When Sr2ZrSnO6 (P4/mmm) (on the lattice of Sr2TiSnO6) is calculated with PBEsol, the calculated bandgap energy is 3.69 eV.
When TaNbC (P3m1) (P3m1 order with 40% unlike pairs) is calculated with r2SCAN, the electronic density of states near the Fermi level (within about 0.4 eV) is 0.306 states/eV per atom.